DFT results

According to HSE, hexagonal KAcPoTe [P-6m2, hexagonal] has a calculated band gap of 2.24 eV.

At the DD-r²SCANH with spin-orbit coupling level, rhombohedral TlYTe2 [R-3m, rhombohedral] shows a calculated band gap of 1.14 eV.